Q: What does DFT (PBEsol) give for cubic Ti$_3$Zn (#223)?
A: The Poisson's ratio (Hill) is 0.258, the speed of sound (longitudinal, polycrystalline) is 6.235 km/s, the transverse acoustic velocity v$_T$ in polycrystalline form is 3.562 km/s and the Θ$_D$ (elastic) is 472.8 K.

Task: estimate the DFT (PBEsol) result for Cd4SO3 (Cm) (remark: doubtful).
Answer: Poisson's ratio (Hill) 0.401, speed of sound (longitudinal, polycrystalline) 3.127 km/s, transverse acoustic velocity v$_T$ in polycrystalline form 1.271 km/s and Θ$_D$ (elastic) 163.7 K